Calculated properties

GeIn2S2Te2 (R3m), in the SnIn2S2Te2 lattice
functional: HSE06
mean density of states in a window of roughly ±0.2 eV centred on EF: 0.210 states/eV per atom

Al4BP4Sb (R3m), under 3 GPa pressure
functional: HSE06
mean density of states in a window of roughly ±0.2 eV centred on EF: 0.055 states/eV per atom